DFT results

Compound & Case & Theory & Remark & Result \\
\hline
initial complex formed between AlH(CH3)2 and SiHCl in the gas phase en route to the insertion product AlH(SiHClCH3)(CH3) & singlet state & ωB97M-V//ωB97X-D3(BJ) & not checked against measurements & 298 K enthalpy referenced to the isolated reactants -159.4 kJ/mol \\
bare (111)-oriented aluminum surface & F atom (bonded to Al of the surface; one of 2 alike) of reacted MoF6 (split into F4Mo (on Al) and 2 × F (on Al)), coverage 0.91 × 10¹⁴ cm⁻² & PBEsol ΔSCF on r²SCAN+rVV10 geometries & not checked against measurements; other products may be lower & F 1s binding energy shift relative to F bonded to Mo in gas-phase MoF6 (work function of the adsorbate-free surface added) -5.22 eV \\